Crystal & Symmetry & Method & Energy of formation [eV/atom] \\
\hline
Am3NbO7 & P-1 & DFT-r2SCAN & -3.22 \\
AuPtCl4 & P-1 & r2SCAN+rVV10 & -0.46 \\
AlCu5Zr6 & Immm & DFT-r2SCAN & -0.16 \\
Zn3La3Si & Imm2 & DFT-r2SCAN & -0.46 \\
CuZr4Ge & I422 & DFT-r2SCAN & -0.44 \\
SnIn4CuS8 & R3m & DFT-r2SCAN & -0.65 \\
Fr2CuCrSe4 & Fddd & r2SCAN+rVV10 & -0.86 \\
YSr3Te4 & Cmmm & r2SCAN+rVV10 & -1.89 \\
Sn4Fe4Zr3 & Pnma & DFT-r2SCAN & -0.28 \\
Mg8RhAg2 & Immm & DFT-r2SCAN & -0.19 \\
Ag3AlF8 & P1 & DFT-r2SCAN & -2.08 \\
LaCoCuSi2 & I-4m2 & DFT-r2SCAN & -0.59 \\
Rh6LaGeSi3 & P-6m2 & DFT-r2SCAN & -0.93 \\
Pd3Rh2Sc4 & P-3m1 & DFT-r2SCAN & -0.88 \\
BiSc4As2 & Cmcm & DFT-r2SCAN & -1.16 \\
Hf2Ti2Nb3 & R-3m & DFT-r2SCAN & 0.07 \\